Simulation summary

Na2AcLuTe4 in P2/m
functional: DFT-PBEsol
static dielectric constant: 16.6